Sn3 Zr5 (P6_3/mcm)
functional: HISS
density of states within about 0.4 eV of the Fermi level: 0.425 states/eV per atom

Ag4Zn (C2/m), Li substituting for Ag (next to 8 Ag and 4 Zn), 1 in 28
functional: PBEsol
density of states within about 0.4 eV of the Fermi level: 0.265 states/eV per atom

L12 TiIr3, W substituting for Ti (WTi), 1 in 8
functional: r²SCAN+SOC
density of states within about 0.4 eV of the Fermi level: 0.610 states/eV per atom

Ga3 Ni4 Sn1 Sr2 (C222), Tl substituting for Ga (TlGa) (4-fold site), 1 in 9
functional: HISS
density of states within about 0.4 eV of the Fermi level: 0.376 states/eV per atom

Mg2La (P63/mmc), neutral Mg vacancy (site 1 of 2), 36-atom cell
functional: HSE06
density of states within about 0.4 eV of the Fermi level: 0.830 states/eV per atom

Br6 Cs2 Ta1 (Fm-3m)
functional: LDA
density of states within about 0.4 eV of the Fermi level: 0.778 states/eV per atom

As1 Cr3 Cu2 S8 (R-3m), neutral H interstitial (H(i)), 28-atom cell
functional: r2SCAN
density of states within about 0.4 eV of the Fermi level: 0.285 states/eV per atom
spin polarisation near the Fermi level: 31.81 %
net spin moment of the cell: 15.97 μB
largest spin moment on one atom: 2.788 μB

La5Sb3Br (P63/mcm), neutral H interstitial, 36-atom cell
functional: HSE06
density of states within about 0.4 eV of the Fermi level: 0.540 states/eV per atom

TiPtPd (Pnma), neutral Ti-on-Pd antisite, 24-atom cell
functional: PBEsol
density of states within about 0.4 eV of the Fermi level: 0.748 states/eV per atom

delta′-NbN, Ti substituting for Nb (TiNb), 1 in 18
functional: HSE06
density of states within about 0.4 eV of the Fermi level: 0.186 states/eV per atom

L12 VPd3
functional: HSE06
remark: not the ground state; doubtful: the run may have ended in a false, metastable or unconverged electronic or spin state
density of states within about 0.4 eV of the Fermi level: 0.734 states/eV per atom
spin polarisation near the Fermi level: 41.39 %
largest spin moment on one atom: 2.047 μB

RuB (P-6m2), N substituting for B, 25% N
functional: WC
density of states within about 0.4 eV of the Fermi level: 0.419 states/eV per atom

Ru1 Se1 Te1 Zr6 (P-6)
functional: LDA
density of states within about 0.4 eV of the Fermi level: 0.801 states/eV per atom
energy of mixing from Zr6RuTe2 and Zr6RuSe2 in the P-62m structure: -0.775 meV/atom

Ta1 Zn3 (P4/mmm), Al substituting for Zn (AlZn) (next to 4 Ta and 8 Zn), 1 in 24
functional: BEEF-vdW
density of states within about 0.4 eV of the Fermi level: 0.298 states/eV per atom

C1 V2 (P-3m1), P substituting for C (P(C)), 1 in 9
functional: PBEsol
density of states within about 0.4 eV of the Fermi level: 0.661 states/eV per atom

ordered Ti2Mo0.5W0.5P2 (P4/m)
functional: r2SCAN
density of states within about 0.4 eV of the Fermi level: 0.547 states/eV per atom
shear modulus (Hill average): 108.8 GPa
Young's modulus (Hill average): 272.7 GPa
energy of mixing from Ti2WP2 and Ti2MoP2 in the P4/mbm structure: -0.875 meV/atom
Poisson's ratio (Hill average): 0.253
longitudinal speed of sound in a polycrystal: 6.848 km/s

In1 Pt4 Sr2 Zn3 (P-4m2)
functional: r²SCAN+SOC
density of states within about 0.4 eV of the Fermi level: 0.332 states/eV per atom

Nb1 Sb1 Ta2 (P4_2/mmc), neutral vacancy on the Sb sublattice (VSb), 32-atom cell
functional: HSE06
density of states within about 0.4 eV of the Fermi level: 0.616 states/eV per atom

Co2 Ni7 Pt2 (C2/m)
functional: HSE06
density of states within about 0.4 eV of the Fermi level: 0.321 states/eV per atom
spin polarisation near the Fermi level: -35.85 %
largest spin moment on one atom: 2.111 μB

Nb5 Te4 (I4/m), Bi substituting for Nb (BiNb) (12-fold site), 1 in 15
functional: LAK
density of states within about 0.4 eV of the Fermi level: 0.375 states/eV per atom

Pd4 Si3 Sr2 Zn1 (P-4m2), Ga substituting for Si (GaSi) (5-fold site), 6.67% Ga
functional: HSE03
density of states within about 0.4 eV of the Fermi level: 0.391 states/eV per atom

Nb2CuCS2 (P3m1), neutral S interstitial, 24-atom cell
functional: LDA
density of states within about 0.4 eV of the Fermi level: 0.267 states/eV per atom

Ge1 Ni3 Se4 (I-42m), neutral Se-on-Ge antisite (SeGe), 32-atom cell
functional: r2SCAN
density of states within about 0.4 eV of the Fermi level: 0.750 states/eV per atom

In1 Pd12 Sb3 (P4/mmm), Si substituting for Sb (SiSb) (site 1 of 2), 1 in 6
functional: SOGGA
density of states within about 0.4 eV of the Fermi level: 0.389 states/eV per atom